First-principles data

r²SCAN+D3(BJ) run on mercury zinc sulfide (HgZn2S3) [P2_1], (110) surface plane, thickness t = 3.8 Å finished: calculated direct gap Eg,dir = 2.615 eV
SCAN+rVV10 run on Pb3SnS4 [P21/m], (010) surface, 4.1 Å film finished: calculated direct gap Eg,dir = 1.860 eV